First-principles data

We ran DFT (r2SCAN) on a Na8GaAl4HSi6BO26F(10-1) slab [P1] and found that its surface energy is 1.02 J/m².
When BaCuAu [P63/mmc] is calculated with DFT (r2SCAN), the theoretical energy band gap is 0.00 eV.